- reaction Ti(N(CH3)2)2(NH2)Cl* → Ti(N(CH3)2)2(NH)Cl* + H* on N/Ti-terminated TiN(100): rev-vdW-DF2 breaking N-H bond distance at the TS 1.39 Å, modulus of the imaginary harmonic frequency of the transition structure on a rigid slab 1468 cm⁻¹, net Bader charge of the adsorbate at the transition state -0.62 e, ΔZPE‡ (forward) -0.16 eV
- bond cleavage in MoO2(NH3)Br* yielding MoO2(NH2)Br* and H* on the Mo/N-terminated (001) facet of β-phase Mo2N: rev-vdW-DF2 breaking N-H bond distance at the TS 1.39 Å, modulus of the imaginary harmonic frequency of the transition structure on a rigid slab 1177 cm⁻¹, net Bader charge of the adsorbate at the transition state -1.31 e, ΔZPE‡ (forward) -0.17 eV
- the reaction NH3* + Cl* → NH2* + HCl* on Mo(321): rev-vdW-DF2 (remark: the barrier may be too low, as DFT didn't follow the whole path) breaking N-H bond distance at the TS 2.26 Å, hydrogen-chlorine distance in the activated complex (bond being formed) 1.32 Å, modulus of the imaginary harmonic frequency of the transition structure on a rigid slab 328 cm⁻¹, net Bader charge of the adsorbate at the transition state -0.56 e, ΔZPE‡ (forward) -0.15 eV
- decomposition of adsorbed Ta(NH2)F to adsorbed Ta(NH)F and adsorbed H on the nitrogen-terminated (10-11) face of ε-TaN: rev-vdW-DF2 breaking N-H bond distance at the TS 1.43 Å, modulus of the imaginary harmonic frequency of the transition structure on a rigid slab 1320 cm⁻¹, net Bader charge of the adsorbate at the transition state 0.07 e, ΔZPE‡ (forward) -0.19 eV